HfZr5N6 [No. 10], N-site O (O_N) (site 2 of 4), on 1 of 12 sublattice sites; PBE; density of states within about 0.4 eV of the Fermi energy: 0.324 states/eV per atom